transition-state theory on ωB97M-V//r²SCAN+rVV10 predicts that the reaction Ru(tmm)(CO)3 → Ru(tmm)(CO)2* + CO (Ru(tmm)(CO)3 = tricarbonyl(trimethylenemethane)ruthenium) on amorphous Al2O3 with 7.2×10¹⁴ OH/cm² (lateral cell area 1.11 nm², under 10 Pa of gas) (remark: not checked against measurements; one patch of a glass that a learned potential made; the slab has a lower form) has a Arrhenius activation energy of desorption of the gaseous product (250 °C) of 0.21 eV and a log10 of the rate constant of desorption of the gaseous product in s⁻¹ (250 °C) of 12.5.